Relaxed structures from a DFT study of interstitial O near the interface of amorphous HfO2 on amorphous SiO2

They can include metastable forms and reference structures, such as a clean host or a free molecule. Learned potentials proposed many of the starting structures, and made any amorphous part.

A periodic cell (Hf40O151Si35, charge +1, net moment 1 μB), relaxed in r2SCAN:
226
Lattice="11 0 0 0 11 0 0 0 24.3671" pbc="T T T"
O 7.042 3.719 0.11
Hf 8.05 7.399 0.071
Si 7.973 2.365 0.178
Hf 3.315 10.759 0.18
O 1.232 3.249 0.542
O 0.774 8.728 0.542
O 6.988 1.246 0.894
Hf 4.33 7.593 0.893
O 9.31 2.795 1.05
Hf 10.633 4.596 1.073
O 6.248 8.006 1.25
O 1.652 0.236 1.264
O 8.77 5.792 1.294
O 8.988 8.689 1.428
Hf 10.814 10.402 1.372
Hf 7.235 10.075 1.487
O 3.953 0.895 1.845
O 3.426 9.247 1.853
O 8.989 0.144 1.969
Hf 2.195 2.083 2.063
O 0.632 5.847 2.28
O 4.124 3.362 2.53
O 3.438 6.687 2.48
Hf 5.615 1.942 2.668
O 0.158 1.354 2.849
O 7.354 2.979 2.858
Hf 7.871 4.937 2.887
O 5.779 10.806 2.898
O 0.174 9.101 2.991
Hf 9.25 1.871 3.092
O 9.762 4.129 3.17
Hf 1.605 7.599 3.213
O 1.477 3.432 3.429
Hf 9.308 8.289 3.433
O 7.547 9.231 3.371
Hf 3.662 10.428 3.464
O 5.988 5.381 3.619
Hf 3.973 5.067 3.682
O 2.548 1.012 3.915
O 8.223 6.592 4.118
Hf 0.321 4.964 4.309
O 8.18 0.632 4.368
O 10.863 7.075 4.427
O 2.717 8.741 4.45
O 5.44 1.698 4.65
O 2.147 5.947 4.591
Hf 6.588 10.277 4.836
Hf 1.153 1.941 5.027
O 7.989 3.987 5.079
O 10.081 2.234 5.168
O 4.581 10.254 5.214
O 3.825 3.877 5.338
Hf 6.547 6.444 5.436
O 6.091 8.325 5.393
O 9.302 9.04 5.359
O 4.506 6.345 5.502
O 0.329 0.103 5.729
O 1.164 3.872 5.855
O 10.056 5.296 5.992
Hf 9.227 0.283 6.067
Hf 4.071 8.421 6.143
O 7.334 4.421 6.158
Hf 4.455 2.191 6.343
Hf 9.877 7.307 6.301
Hf 2.697 5.152 6.595
O 2.433 1.67 6.651
O 7.293 10.675 6.686
Hf 9.451 3.482 6.785
O 7.979 6.815 6.965
O 8.418 1.826 7.141
O 0.512 8.02 7.167
Hf 0.839 10.063 7.327
O 3.091 7.025 7.387
O 2.8 9.757 7.353
O 4.908 0.561 7.537
O 5.895 2.876 7.617
O 9.792 10.317 7.793
O 5.079 8.712 7.901
O 3.412 3.713 7.959
O 10.997 3.055 8.071
O 1.224 5.478 8.052
Hf 6.792 0.997 8.242
O 5.75 5.773 8.209
Hf 1.877 2.265 8.576
O 8.859 4.256 8.587
O 0.878 0.507 8.734
Hf 7.753 6.033 8.878
Hf 1.716 7.376 8.859
Hf 4.069 10.34 8.963
O 9.773 6.556 9.191
Hf 5.107 4.02 9.253
Hf 10.822 4.699 9.367
Hf 4.919 7.367 9.379
O 3.36 1.286 9.513
O 8.457 1.178 9.65
O 0.463 8.94 9.569
O 6.136 10.445 9.574
O 3.199 8.518 9.659
O 6.975 7.597 9.809
Hf 10.077 10.863 9.763
O 3.653 5.871 9.933
O 5.983 2.213 10.071
O 6.882 4.645 10.201
O 1.398 3.531 10.309
O 0.994 6.236 10.533
Hf 7.985 2.959 10.61
O 9.07 9.312 10.659
Hf 10.389 7.715 10.882
O 4.013 3.676 11.025
O 9.859 3.728 10.976
Hf 7.068 9.356 11.012
O 10.833 0.91 11.199
O 5.142 8.336 11.3
O 3.943 10.6 11.266
Hf 4.223 1.688 11.419
Hf 2.594 5.069 11.504
O 8.981 6.652 11.883
Hf 0.286 2.62 11.958
Si 4.203 9.316 12.218
O 7.335 10.914 12.155
O 2.394 1.911 12.351
O 7.851 2.458 12.467
O 0.348 7.946 12.556
O 5.436 1.579 12.938
O 1.073 4.362 13.002
O 3.517 5.921 13.021
O 7.275 8.216 12.988
O 2.937 8.7 13.002
Si 7.005 1.201 13.068
Si 8.406 7.051 13.319
O 5.234 9.744 13.426
O 0.364 1.917 13.826
Si 1.899 1.452 13.867
O 2.055 10.883 13.998
O 7.727 5.842 14.138
Si 0.067 7.649 14.112
Si 6.188 8.677 14.174
O 9.693 4.174 14.265
O 9.461 7.799 14.302
Si 4.352 6.046 14.396
O 5.391 7.312 14.44
Si 2.327 9.363 14.37
Si 0.281 4.605 14.452
O 7.45 0.914 14.591
O 5.094 4.614 14.614
O 0.468 6.191 14.641
O 2.845 2.213 14.905
O 0.968 8.705 14.923
Si 8.431 4.761 15.132
O 7.077 9.389 15.321
O 3.413 9.288 15.558
O 7.256 3.808 15.746
O 0.744 3.932 15.843
O 3.489 6.29 15.762
Si 7.699 10.86 15.768
Si 5.639 3.914 15.981
O 9.255 10.93 16.242
O 4.988 2.456 16.297
Si 3.432 2.02 16.399
O 9.154 5.476 16.385
O 3.11 0.525 16.887
O 0.339 1.47 16.863
Si 3.386 9.954 17.029
O 6.896 0.291 17.093
Si 0.932 2.981 17.137
O 5.103 4.833 17.227
Si 4.22 6.209 17.217
O 2.536 2.944 17.388
Si 10.036 0.689 17.456
O 5.325 7.365 17.47
O 4.811 9.855 17.691
Si 8.965 5.751 17.957
O 2.394 9.105 17.975
O 9.174 1.844 18.235
O 7.649 6.587 18.198
Si 6.193 10.391 18.213
O 3.101 6.492 18.356
O 0.195 3.499 18.492
O 10.236 6.588 18.475
Si 6.463 7.537 18.607
O 7.028 9.056 18.595
O 10.383 10.605 18.613
O 8.748 4.378 18.768
Si 2.617 7.901 19.044
Si 9.714 3.135 19.068
O 5.954 0.288 19.515
O 1.227 7.655 19.765
Si 10.688 7.258 19.863
O 5.932 7.108 20.083
Si 9.875 10.215 20.105
O 3.675 8.387 20.189
O 9.853 8.604 20.224
O 8.403 10.793 20.435
Si 7.003 0.547 20.694
O 9.674 2.892 20.686
O 7.191 2.136 20.798
O 10.499 6.167 21.057
Si 4.742 7.557 21.084
O 10.883 10.886 21.187
Si 8.353 2.882 21.629
O 3.953 6.285 21.702
O 7.821 4.353 22.034
O 6.322 0.009 22.052
O 5.419 8.507 22.239
Si 0.413 0.338 22.631
O 0.973 1.876 22.577
Si 10.7 6.564 22.613
O 1.053 7.507 22.601
O 5.206 4.22 22.682
O 2.6 4.109 22.75
Si 3.879 5.143 22.863
O 8.516 2.057 23.037
Si 6.134 9.745 23.002
O 1.72 10.29 22.95
O 9.452 7.427 23.113
Si 6.686 4.646 23.162
Si 1.988 2.79 23.468
Si 1.585 8.682 23.536
O 10.841 5.31 23.639
O 6.739 6.183 23.576
O 3.184 8.616 23.834
O 7.512 9.356 23.771
O 10.442 0.054 23.866
O 3.113 1.764 24.028
O 3.909 5.912 24.28
O 5.273 10.234 24.31

A periodic cell (Hf40O151Si35), relaxed in r2SCAN:
226
Lattice="11 0 0 0 11 0 0 0 24.3671" pbc="T T T"
O 7.047 3.682 0.056
Hf 8.047 7.366 0.125
Si 7.993 2.349 0.165
Hf 3.322 10.77 0.175
O 1.259 3.246 0.548
O 0.796 8.734 0.576
O 7.009 1.215 0.856
Hf 4.331 7.602 0.891
O 9.333 2.775 1.032
Hf 10.629 4.582 1.107
O 1.655 0.263 1.238
O 6.25 7.991 1.242
O 8.764 5.803 1.395
O 9 8.7 1.43
Hf 10.818 10.423 1.402
Hf 7.249 10.082 1.482
O 3.958 0.91 1.84
O 3.436 9.264 1.847
O 8.987 0.144 1.989
Hf 2.197 2.086 2.086
O 0.66 5.838 2.277
O 4.133 3.379 2.538
O 3.454 6.696 2.474
Hf 5.624 1.954 2.676
O 0.148 1.336 2.841
O 7.361 2.988 2.777
O 5.793 10.813 2.9
Hf 7.898 4.931 3.043
O 0.175 9.116 3.002
Hf 9.246 1.885 3.106
O 9.817 4.101 3.162
Hf 1.604 7.603 3.202
O 1.474 3.418 3.438
Hf 9.308 8.286 3.436
O 7.531 9.198 3.356
Hf 3.676 10.436 3.465
Hf 4.002 5.088 3.692
O 6.006 5.414 3.674
O 2.53 0.998 3.917
Hf 0.348 4.966 4.335
O 8.261 6.609 4.263
O 8.174 0.635 4.372
O 10.874 7.075 4.399
O 2.729 8.746 4.439
O 5.419 1.716 4.642
O 2.165 5.959 4.58
Hf 6.605 10.234 4.84
Hf 1.148 1.955 5.044
O 7.981 3.909 5.018
O 10.077 2.258 5.172
O 4.6 10.248 5.209
O 3.867 3.893 5.341
O 9.313 9.082 5.33
O 6.101 8.306 5.434
O 4.489 6.353 5.527
Hf 6.552 6.391 5.569
O 0.325 0.118 5.734
O 1.243 3.886 5.845
O 10.133 5.317 6.045
Hf 9.225 0.299 6.071
Hf 4.084 8.421 6.136
O 7.382 4.519 6.205
Hf 9.857 7.317 6.277
Hf 4.469 2.207 6.356
O 2.446 1.665 6.642
Hf 2.732 5.166 6.596
Hf 9.238 3.546 6.691
O 7.29 10.668 6.688
O 8.014 6.945 7.048
O 8.418 1.8 7.176
O 0.496 8.025 7.158
Hf 0.822 10.066 7.321
O 3.108 7.043 7.409
O 2.783 9.755 7.358
O 4.901 0.546 7.531
O 5.893 2.85 7.658
O 9.783 10.307 7.793
O 5.074 8.73 7.906
O 10.98 3.078 8.013
O 3.421 3.713 7.95
O 1.257 5.489 8.061
Hf 6.782 0.978 8.244
O 5.778 5.793 8.151
Hf 1.84 2.277 8.536
O 8.821 4.244 8.6
O 0.859 0.513 8.728
Hf 1.7 7.389 8.839
Hf 7.768 6.046 8.884
Hf 4.043 10.345 8.955
O 9.784 6.532 9.221
Hf 5.106 4.024 9.256
Hf 10.812 4.665 9.301
Hf 4.918 7.372 9.367
O 3.335 1.289 9.5
O 0.448 8.947 9.574
O 6.118 10.444 9.59
O 8.44 1.162 9.67
O 3.193 8.507 9.67
O 6.961 7.587 9.837
Hf 10.064 10.853 9.761
O 3.712 5.839 9.93
O 5.969 2.213 10.097
O 6.857 4.657 10.207
O 1.388 3.529 10.287
O 1.026 6.253 10.53
Hf 7.977 2.969 10.59
O 9.063 9.296 10.66
Hf 10.396 7.7 10.883
O 3.993 3.665 11.023
O 9.857 3.721 10.958
Hf 7.06 9.355 11.009
O 10.826 0.892 11.203
O 5.132 8.336 11.307
O 3.919 10.599 11.265
Hf 4.22 1.684 11.396
Hf 2.585 5.072 11.477
Hf 0.282 2.615 11.925
O 8.988 6.651 11.908
Si 4.189 9.317 12.212
O 7.332 10.902 12.171
O 2.385 1.899 12.342
O 7.844 2.458 12.453
O 0.343 7.955 12.567
O 5.425 1.573 12.933
O 1.059 4.36 12.984
O 3.499 5.923 13.012
O 7.267 8.218 12.995
O 2.925 8.705 13.008
Si 6.996 1.205 13.058
Si 8.403 7.062 13.331
O 5.215 9.747 13.427
O 0.351 1.933 13.811
Si 1.88 1.451 13.852
O 2.011 10.88 14.013
Si 0.06 7.646 14.116
O 7.719 5.86 14.161
Si 6.172 8.681 14.167
O 9.674 4.173 14.263
O 9.456 7.81 14.319
Si 0.266 4.595 14.429
Si 4.335 6.049 14.381
O 5.373 7.316 14.435
Si 2.313 9.364 14.374
O 7.439 0.927 14.59
O 5.082 4.62 14.608
O 0.449 6.18 14.633
O 2.832 2.201 14.897
O 0.969 8.686 14.941
Si 8.424 4.766 15.138
O 7.054 9.396 15.32
O 3.404 9.3 15.561
O 7.244 3.816 15.751
O 0.734 3.925 15.823
O 3.475 6.293 15.753
Si 7.678 10.867 15.761
Si 5.625 3.919 15.973
O 9.234 10.922 16.246
O 4.974 2.462 16.29
Si 3.419 2.021 16.389
O 9.157 5.466 16.395
O 3.105 0.531 16.898
O 0.326 1.465 16.851
Si 3.374 9.958 17.034
O 6.874 0.296 17.089
Si 0.917 2.979 17.117
O 5.087 4.836 17.221
Si 4.21 6.215 17.205
Si 10.025 0.685 17.45
O 2.52 2.946 17.375
O 5.321 7.366 17.452
O 4.795 9.852 17.704
Si 8.959 5.747 17.964
O 2.378 9.109 17.979
O 9.16 1.843 18.219
O 7.643 6.588 18.189
Si 6.182 10.392 18.213
O 3.096 6.501 18.348
O 0.178 3.501 18.469
O 10.227 6.579 18.497
Si 6.454 7.537 18.595
O 7.022 9.055 18.581
O 10.385 10.612 18.614
O 8.731 4.373 18.771
Si 2.61 7.903 19.046
Si 9.703 3.13 19.056
O 5.949 0.28 19.52
O 1.227 7.64 19.772
Si 10.686 7.252 19.884
O 5.919 7.106 20.066
Si 9.88 10.219 20.109
O 3.672 8.393 20.183
O 9.861 8.608 20.225
O 8.401 10.783 20.419
Si 7.004 0.535 20.697
O 9.681 2.878 20.668
O 7.198 2.123 20.793
O 10.489 6.171 21.081
Si 4.736 7.556 21.08
O 10.875 10.896 21.195
Si 8.364 2.871 21.62
O 3.94 6.285 21.686
O 7.826 4.345 21.999
O 6.334 10.99 22.054
O 5.424 8.498 22.229
Si 0.402 0.335 22.649
O 0.96 1.875 22.595
Si 10.68 6.563 22.645
O 1.035 7.506 22.628
O 2.602 4.11 22.747
O 5.21 4.23 22.651
Si 3.88 5.144 22.854
O 8.548 2.045 23.018
Si 6.144 9.726 23.008
O 1.707 10.285 22.952
Si 6.696 4.633 23.138
O 9.435 7.427 23.14
Si 1.998 2.784 23.47
O 6.765 6.164 23.567
Si 1.581 8.683 23.556
O 10.813 5.303 23.661
O 3.184 8.618 23.826
O 7.516 9.332 23.778
O 10.43 0.035 23.876
O 3.143 1.75 23.969
O 3.921 5.92 24.265
O 5.273 10.219 24.304

A periodic cell (Hf40O151Si35), relaxed in r2SCAN:
226
Lattice="11 0 0 0 11 0 0 0 24.3671" pbc="T T T"
O 7.077 3.72 0.129
Hf 8.092 7.396 0.085
Si 8.007 2.357 0.193
Hf 3.324 10.758 0.204
O 0.773 8.726 0.504
O 1.279 3.234 0.552
O 7.02 1.223 0.87
Hf 4.354 7.606 0.913
O 9.344 2.79 1.058
Hf 10.682 4.605 1.1
O 1.637 0.263 1.241
O 8.829 5.763 1.235
O 6.278 8.006 1.244
O 9.044 8.699 1.415
Hf 10.824 10.373 1.353
Hf 7.272 10.084 1.485
O 3.967 0.873 1.861
O 3.43 9.252 1.882
O 9.029 0.151 1.979
Hf 2.215 2.081 2.103
O 0.653 5.878 2.303
O 4.124 3.334 2.519
O 3.458 6.691 2.484
Hf 5.633 1.927 2.692
O 7.38 2.935 2.85
Hf 7.888 4.908 2.828
O 0.193 1.401 2.917
O 5.83 10.797 2.917
O 0.235 9.102 2.983
Hf 9.271 1.881 3.121
O 9.8 4.146 3.164
Hf 1.655 7.603 3.249
O 7.598 9.217 3.335
O 1.515 3.473 3.422
Hf 9.363 8.292 3.448
O 5.986 5.36 3.488
Hf 3.706 10.428 3.505
Hf 3.985 5.046 3.671
O 2.558 1 3.942
O 8.247 6.63 3.95
O 8.223 0.603 4.391
Hf 0.347 4.986 4.352
O 10.892 7.093 4.481
O 2.765 8.743 4.481
O 5.402 1.7 4.649
O 2.181 5.97 4.602
Hf 6.673 10.159 4.854
Hf 1.145 1.981 5.027
O 8.01 4.323 5.016
O 10.05 2.321 5.178
O 4.684 10.181 5.207
O 3.858 3.871 5.328
Hf 6.66 6.275 5.357
O 6.182 8.215 5.4
O 9.303 9.02 5.379
O 4.575 6.287 5.493
O 0.332 0.141 5.718
O 1.265 3.888 5.837
Hf 9.254 0.303 6.099
O 7.026 4.251 6.122
O 10.188 5.313 6.095
Hf 4.176 8.355 6.138
Hf 4.475 2.211 6.359
Hf 9.916 7.307 6.375
O 2.458 1.669 6.637
Hf 9.132 3.584 6.644
Hf 2.755 5.162 6.601
O 7.342 10.617 6.712
O 7.995 6.723 6.936
O 8.407 1.8 7.155
O 0.566 8.032 7.207
O 2.859 9.783 7.277
Hf 0.91 10.065 7.271
O 3.143 7.032 7.418
O 4.937 0.532 7.486
O 5.902 2.803 7.718
O 9.853 10.285 7.786
O 5.109 8.711 7.908
O 10.964 3.047 7.986
O 3.436 3.718 7.957
O 1.267 5.478 8.055
Hf 6.809 0.924 8.239
O 5.657 5.747 8.33
Hf 1.828 2.281 8.525
O 8.791 4.242 8.529
O 0.945 0.459 8.726
Hf 7.695 6.01 8.868
Hf 1.75 7.338 8.926
Hf 4.043 10.388 8.921
O 9.719 6.548 9.12
Hf 10.78 4.655 9.241
Hf 5.132 3.934 9.262
Hf 4.873 7.399 9.388
O 3.38 1.342 9.487
O 3.178 8.624 9.628
O 0.441 8.894 9.64
O 6.106 10.429 9.577
O 8.457 1.095 9.653
O 6.937 7.583 9.821
Hf 10.125 10.776 9.756
O 3.418 6.07 9.986
O 5.977 2.17 10.157
O 6.9 4.585 10.205
O 1.367 3.52 10.269
O 0.871 6.178 10.528
Hf 7.985 2.889 10.602
O 9.042 9.282 10.662
O 9.836 3.713 10.909
Hf 10.332 7.64 10.866
O 3.982 3.733 10.994
Hf 7.046 9.351 11.002
O 10.834 0.9 11.165
O 5.104 8.361 11.315
O 3.924 10.65 11.286
Hf 4.205 1.718 11.417
Hf 2.513 5.083 11.492
Hf 0.256 2.624 11.902
O 8.905 6.624 11.896
Si 4.17 9.355 12.219
O 7.272 10.894 12.175
O 2.365 1.944 12.346
O 7.867 2.422 12.472
O 0.312 7.885 12.54
O 5.412 1.615 12.956
O 0.997 4.371 12.984
O 3.441 5.919 13.035
O 7.222 8.218 12.999
O 2.89 8.733 12.985
Si 6.972 1.199 13.072
Si 8.351 7.053 13.327
O 5.177 9.759 13.458
Si 1.847 1.472 13.848
O 0.315 1.936 13.791
O 1.993 10.903 14.001
Si 0.026 7.631 14.096
O 7.672 5.865 14.18
Si 6.135 8.682 14.178
O 9.628 4.178 14.264
O 9.421 7.804 14.292
Si 0.219 4.598 14.436
Si 4.29 6.051 14.394
O 5.328 7.319 14.441
Si 2.274 9.379 14.355
O 7.416 0.912 14.599
O 5.044 4.623 14.618
O 0.411 6.18 14.66
O 2.792 2.219 14.902
O 0.921 8.702 14.897
Si 8.383 4.766 15.146
O 7.029 9.386 15.333
O 3.352 9.299 15.554
O 7.207 3.81 15.756
O 0.691 3.917 15.823
O 3.441 6.292 15.773
Si 7.663 10.853 15.769
Si 5.59 3.918 15.979
O 9.22 10.915 16.245
O 4.939 2.461 16.294
Si 3.383 2.025 16.391
O 9.126 5.454 16.403
O 3.068 0.532 16.891
O 0.3 1.464 16.858
Si 3.353 9.962 17.024
O 6.875 0.299 17.101
Si 0.885 2.979 17.12
O 5.062 4.835 17.231
Si 4.182 6.211 17.219
O 2.488 2.951 17.38
Si 10 0.68 17.454
O 5.288 7.369 17.468
O 4.786 9.873 17.674
Si 8.932 5.744 17.97
O 2.381 9.111 17.989
O 9.139 1.839 18.232
O 7.616 6.588 18.184
Si 6.166 10.398 18.215
O 3.074 6.493 18.369
O 0.15 3.504 18.473
O 10.198 6.584 18.495
Si 6.431 7.537 18.6
O 6.994 9.056 18.59
O 10.357 10.601 18.613
O 8.706 4.374 18.788
Si 9.679 3.129 19.065
Si 2.599 7.904 19.056
O 5.939 0.287 19.524
O 1.202 7.665 19.758
Si 10.668 7.255 19.878
O 5.912 7.103 20.076
Si 9.866 10.216 20.114
O 3.658 8.38 20.204
O 9.837 8.604 20.237
O 8.392 10.79 20.44
Si 6.99 0.541 20.706
O 9.666 2.877 20.679
O 7.185 2.129 20.814
O 10.507 6.158 21.068
Si 4.735 7.551 21.095
O 10.885 10.896 21.177
Si 8.355 2.873 21.639
O 3.96 6.27 21.708
O 7.834 4.347 22.04
O 6.311 10.998 22.058
O 5.424 8.501 22.237
Si 0.428 0.333 22.627
O 0.994 1.871 22.583
Si 10.736 6.554 22.625
O 1.089 7.501 22.577
O 5.233 4.221 22.706
O 2.632 4.097 22.764
Si 3.901 5.138 22.883
O 1.734 10.283 22.927
O 8.537 2.055 23.042
Si 6.141 9.732 23.014
O 9.489 7.421 23.117
Si 6.714 4.649 23.183
Si 2.023 2.77 23.479
Si 1.607 8.681 23.517
O 10.907 5.308 23.649
O 6.771 6.188 23.579
O 10.446 0.042 23.848
O 3.198 8.619 23.847
O 7.531 9.35 23.761
O 3.16 1.735 23.99
O 3.936 5.924 24.289
O 5.281 10.213 24.321

A periodic cell (Hf40O151Si35, charge -1, net moment 1 μB), relaxed in r2SCAN:
226
Lattice="11 0 0 0 11 0 0 0 24.3671" pbc="T T T"
Hf 8.045 7.68 0.029
Si 8.071 2.493 0.234
O 7.36 3.985 0.208
Hf 3.406 10.631 0.322
O 1.365 3.235 0.395
O 6.946 1.46 0.817
Hf 4.56 7.328 1.044
O 6.276 8.375 0.957
O 1.124 8.582 0.97
O 9.44 2.751 1.109
Hf 10.855 4.375 1.227
O 9.042 9.066 1.252
Hf 7.187 10.298 1.349
O 1.707 0.294 1.418
Hf 10.737 10.588 1.606
O 8.534 6.585 1.744
O 4.071 0.932 1.883
O 3.825 9.335 1.896
O 8.852 0.358 1.977
Hf 2.42 2.201 1.951
O 0.618 5.914 2.219
O 5.671 5.894 2.199
O 3.272 6.789 2.495
O 4.056 3.432 2.568
Hf 5.619 2.041 2.764
O 7.322 3.112 2.882
Hf 7.497 5.199 2.908
O 5.93 10.964 2.937
O 1.079 3.413 3.023
O 10.934 9.174 3.038
O 10.929 1.112 3.119
O 9.583 4.335 3.07
Hf 1.451 7.699 3.051
Hf 9.123 8.133 3.132
O 7.382 9.075 3.135
Hf 9.111 2.022 3.174
Hf 3.678 10.511 3.481
Hf 4.209 5.282 3.631
O 2.543 1.188 3.865
Hf 0.208 5.025 4.215
O 10.715 7.091 4.238
O 8.064 0.682 4.382
O 6.139 4.832 4.411
O 8.072 6.556 4.4
O 2.583 8.914 4.354
O 2.067 5.948 4.583
O 5.239 1.774 4.667
Hf 6.743 10.089 4.732
Hf 0.966 1.863 4.865
O 4.61 6.719 5.141
O 4.725 10.131 5.107
O 9.864 2.395 5.159
O 9.001 9.112 5.161
O 3.859 4.082 5.412
O 1.095 3.774 5.622
O 6.173 8.202 5.642
O 0.181 0.153 5.731
Hf 6.576 6.146 5.884
O 10.096 5.343 5.972
Hf 9.104 0.339 6.075
Hf 9.706 7.402 6.076
Hf 3.998 8.454 6.082
Hf 4.311 2.262 6.34
Hf 2.454 5.074 6.483
O 2.309 1.631 6.587
O 7.211 10.66 6.664
Hf 9.33 3.582 6.835
O 7.678 4.689 6.823
O 0.375 8.012 7.027
O 8.054 7.144 7.142
O 8.338 1.845 7.175
O 3.006 6.942 7.189
Hf 0.718 10.032 7.27
O 2.682 9.684 7.355
O 4.782 0.529 7.508
O 5.789 2.835 7.607
O 9.696 10.264 7.748
O 3.291 3.64 7.94
O 4.982 8.67 7.861
O 5.679 5.811 8.003
O 0.019 3.091 8.051
O 1.152 5.451 8.071
Hf 6.674 0.964 8.191
Hf 1.812 2.182 8.514
O 0.764 0.453 8.702
Hf 7.81 5.856 8.729
Hf 1.657 7.36 8.692
O 8.926 4.066 8.85
Hf 3.996 10.266 8.937
Hf 5.032 3.969 9.211
O 9.74 6.396 9.348
Hf 4.934 7.288 9.322
O 3.268 1.182 9.529
Hf 10.845 4.612 9.472
O 0.424 8.87 9.473
O 6.07 10.355 9.518
O 8.402 1.111 9.63
O 3.171 8.378 9.611
Hf 9.996 10.806 9.728
O 6.951 7.436 9.77
O 3.77 5.724 9.897
O 5.929 2.135 10.044
O 6.787 4.58 10.091
O 1.41 3.446 10.346
Hf 7.991 2.926 10.528
O 1.079 6.222 10.517
O 9.066 9.197 10.611
Hf 10.441 7.652 10.875
Hf 7.054 9.223 10.895
O 3.994 3.575 11.023
O 9.887 3.6 11.098
O 10.808 0.775 11.2
O 5.136 8.259 11.298
O 3.91 10.502 11.276
Hf 4.244 1.593 11.376
Hf 2.607 4.999 11.455
Hf 0.321 2.47 11.966
O 9.145 6.558 11.999
O 7.308 10.802 12.027
Si 4.239 9.249 12.24
O 2.434 1.799 12.38
O 7.828 2.374 12.388
O 0.413 8.016 12.547
O 5.449 1.452 12.92
O 7.331 8.124 12.923
Si 7.028 1.087 12.959
O 1.077 4.265 12.989
O 3.513 5.849 12.994
O 3.033 8.63 13.124
Si 8.507 7.043 13.366
O 5.296 9.682 13.43
Si 1.958 1.383 13.902
O 0.407 1.792 13.853
Si 0.142 7.659 14.088
Si 6.252 8.579 14.108
O 2.18 10.829 14.128
O 9.685 4.131 14.302
O 7.8 5.893 14.255
O 9.542 7.858 14.324
O 7.607 0.758 14.439
Si 0.28 4.566 14.408
Si 4.351 6.002 14.356
O 5.417 7.239 14.378
Si 2.451 9.306 14.493
O 5.09 4.577 14.625
O 0.468 6.156 14.559
O 2.866 2.208 14.936
O 1.08 8.622 14.983
Si 8.466 4.751 15.197
O 7.189 9.229 15.251
O 3.493 6.304 15.721
O 3.509 9.263 15.726
Si 7.673 10.752 15.673
O 7.258 3.821 15.794
O 0.754 3.907 15.807
Si 5.639 3.943 16.017
Si 3.412 2.034 16.444
O 4.956 2.519 16.4
O 9.115 10.878 16.425
O 9.223 5.406 16.468
O 6.55 0.181 16.736
O 3.117 0.53 16.927
O 0.243 1.465 16.884
Si 0.867 2.974 17.116
O 5.136 4.932 17.225
Si 4.228 6.29 17.176
Si 3.38 9.97 17.183
O 2.463 2.92 17.42
O 5.31 7.482 17.401
Si 9.981 0.671 17.553
Si 8.932 5.739 18.015
O 7.645 6.657 18.101
O 2.321 9.117 18.059
O 4.679 9.954 18.105
Si 6.177 10.48 18.123
O 9.121 1.83 18.328
O 3.109 6.539 18.322
O 0.104 3.545 18.436
Si 6.475 7.636 18.525
O 7.054 9.156 18.474
O 10.194 6.505 18.641
O 10.436 10.631 18.716
O 8.637 4.37 18.822
Si 9.666 3.16 19.097
Si 2.589 7.888 19.098
O 6.345 0.609 19.222
O 1.221 7.581 19.835
O 5.963 7.217 20.001
Si 10.682 7.204 20.005
Si 9.959 10.184 20.212
O 3.634 8.332 20.256
O 9.844 8.571 20.266
Si 7.135 0.655 20.607
O 8.537 10.86 20.558
O 9.756 2.966 20.715
O 7.294 2.226 20.877
Si 4.793 7.557 21.083
O 10.57 6.154 21.236
O 0.029 10.699 21.312
Si 8.452 2.986 21.693
O 4.138 6.195 21.669
O 6.189 10.984 21.706
O 7.94 4.473 22.055
O 5.445 8.537 22.203
O 1.192 1.678 22.551
O 2.792 3.967 22.618
Si 0.545 0.176 22.763
O 5.399 4.207 22.797
Si 10.726 6.511 22.819
Si 6.126 9.866 22.849
Si 4.012 5.069 22.852
O 1.156 7.326 22.941
O 8.617 2.177 23.093
Si 6.848 4.781 23.228
O 9.566 7.532 23.185
O 1.78 10.085 23.191
Si 2.158 2.685 23.392
O 6.805 6.329 23.57
O 7.563 9.6 23.553
O 10.664 5.236 23.822
Si 1.764 8.485 23.857
O 10.543 0.051 23.984
O 3.373 8.484 24.003
O 3.231 1.745 24.142
O 5.303 10.54 24.08
O 3.887 5.818 24.255
